Computed values

With r²SCAN, we obtain for BaCoAsO₆ [P312, no. 149] (at the lattice parameters of BaRhAsO₆) a lowest ω_opt(Γ) (< 0 if imaginary) of 83.87 cm^-1.
With r²SCAN, we obtain for WAg₈ [I4/mmm, no. 139] a lowest ω_opt(Γ) (< 0 if imaginary) of -39.26 cm^-1.
Calculations on GdNiAs [P6₃/mmc, no. 194] (at the lattice parameters of LaNiAs) with r²SCAN yield a lowest ω_opt(Γ) (< 0 if imaginary) of 70.38 cm^-1.
With MACE-MPA-0 (machine-learned potential), we obtain for Na₂HgSiS₄ [I-42m, no. 121] a lowest ω_opt(Γ) (< 0 if imaginary) of 45.99 cm^-1.
Calculations on NaSrIrH6 [P3m1] with PET-MAD-S 1.6 (machine-learned potential) yield a lowest ω_opt(Γ) (< 0 if imaginary) of 84.50 cm^-1.
With PBEsol, we obtain for Cs₂RbIrO₆ [Fm-3m, no. 225] a lowest ω_opt(Γ) (< 0 if imaginary) of 25.38 cm^-1.
Calculations on Ga₆As₅Sb [Pmm2, no. 25] with PET-OMat-S+D3(BJ) (machine-learned potential) yield a lowest ω_opt(Γ) (< 0 if imaginary) of 48.16 cm^-1, an average κL at 300 K of 17.43 W m⁻¹ K⁻¹ and an orientation-averaged phonon thermal conductivity at 300 K for isotopically pure material of 17.69 W m⁻¹ K⁻¹.
With HSE06, we obtain for BaLiSi [P63/mmc] a lowest ω_opt(Γ) (< 0 if imaginary) of 57.93 cm^-1.
With rev-vdW-DF2, we obtain for 1T-hafnium diselenide (at p = 1 GPa) a lowest ω_opt(Γ) (< 0 if imaginary) of 95.83 cm^-1, an average κL at 300 K of 8.215 W m⁻¹ K⁻¹, a lattice thermal conductivity perpendicular to the c axis at 300 K of 10.85 W m⁻¹ K⁻¹, a phonon thermal conductivity along the c-axis at 300 K of 2.950 W m⁻¹ K⁻¹ and an orientation-averaged phonon thermal conductivity at 300 K for isotopically pure material of 8.320 W m⁻¹ K⁻¹.
Calculations on Mn₂BiS [R-3m, no. 166] with SevenNet-l3i5 (machine-learned potential) yield a lowest ω_opt(Γ) (< 0 if imaginary) of 42.26 cm^-1.
With PBEsol, we obtain for Ta₂Co [I4/mcm, no. 140] a lowest ω_opt(Γ) (< 0 if imaginary) of 99.74 cm^-1.
Calculations on Mg₂GeS₄ [Fd-3m, no. 227] with SevenNet-0+D3(BJ) (machine-learned potential) yield a lowest ω_opt(Γ) (< 0 if imaginary) of 97.53 cm^-1.
Calculations on Ta₃Mo₅ [P4mm, no. 99] with PET-MAD-S 1.6 (machine-learned potential) yield a lowest ω_opt(Γ) (< 0 if imaginary) of 62.63 cm^-1.
Calculations on Ag₂CdPbS₂Se₂ [Fmm2, no. 42] with PBEsol yield a lowest ω_opt(Γ) (< 0 if imaginary) of 30.86 cm^-1.
Calculations on W2TaAl3 [Cmmm] with PET-OMat-S (machine-learned potential) yield a lowest ω_opt(Γ) (< 0 if imaginary) of 47.73 cm^-1.
Calculations on rhombohedral bismuth(III) selenide (uniaxial strain ∥ [11-20]: +2.4%) with GFN1-xTB (tight binding) yield a lowest ω_opt(Γ) (< 0 if imaginary) of 28.44 cm^-1.
With PBEsol, we obtain for Pd4Ni [Immm] a lowest ω_opt(Γ) (< 0 if imaginary) of 74.99 cm^-1.
With HSE06, we obtain for Ru₅Ge [P-3m1, no. 164] a lowest ω_opt(Γ) (< 0 if imaginary) of -151.1 cm^-1.
Calculations on In₂PbBr₂I₂ [C2/m, no. 12] with PBEsol yield a lowest ω_opt(Γ) (< 0 if imaginary) of 27.69 cm^-1, a mean high-frequency relative permittivity of 7.327 and a zero-frequency electronic refractive index (directional average) of 2.707.
Calculations on InMnGaF₆ [P312, no. 149] ((0001) in-plane biaxial strain of -1.5%) with PET-OMat-S (machine-learned potential) yield a lowest ω_opt(Γ) (< 0 if imaginary) of 52.75 cm^-1.
With PBEsol, we obtain for MgZn₄Se₃Te₂ [Cm, no. 8] ((001)-plane biaxial strain: +2%, cell clamped out of plane) a lowest ω_opt(Γ) (< 0 if imaginary) of 49.08 cm^-1.
With r²SCAN, we obtain for ZrTiAg [I4mm, no. 107] (under uniaxial strain of +2% in the [100] direction, other dimensions fixed) a lowest ω_opt(Γ) (< 0 if imaginary) of 118.3 cm^-1.
Calculations on VP₄ (vanadium tetraphosphide) [C2/c, no. 15] with PET-OMat-S (machine-learned potential) yield a lowest ω_opt(Γ) (< 0 if imaginary) of 134.9 cm^-1.
With PBEsol, we obtain for elpasolite Cs₂NaInF₆ a lowest ω_opt(Γ) (< 0 if imaginary) of 69.70 cm^-1.